Simulation summary

compound  space group  case  method  remark  result
MgBa2Ge2O7  P-421m  S-on-O substitution (S_O) (next to 1 Ge), substitution level 1/14  HISS  -  theoretical maximum gap around the Fermi energy 5.287 eV; theoretical HOMO-LUMO gap 5.287 eV
Pt4Si(100) surface  P4/nmm  slab thickness = 5.9 Å  r2SCAN+D3(BJ)  doubtful  electronic density of states near the Fermi level (within about 0.2 eV) 0.851 states/eV per atom
AgRb2Cl7(100) surface  C2/m  slab thickness = 10.0 Å  r2SCAN+rVV10  -  specific surface energy 0.26 J m⁻²
Sn4ZrS10  C2/m  -  rVV10  without LO-TO splitting  ω_max(Γ) 314 cm^-1
Nb6Mo5Mn  Immm  neutral Mn-on-Mo antisite (site 1 of 3), 24-atom cell, from the pure elements  r²SCAN  -  formation energy 0.50 eV
In3S4  I41/amd  Ni substituting for In (6-fold site), 1 in 12  r²SCAN  doubtful  substitution energy E_sub -0.57 eV
Cd3Zn2Te5  Cm  (010) surface, 6.7 Å film  GGA-PBEsol  -  specific surface energy 0.30 J m⁻²
Sc6ZnIn  P4/mmm  neutral In vacancy, 32-atom cell, from the pure elements  MACE-MPA-0 (machine-learned potential)  -  formation energy 3.19 eV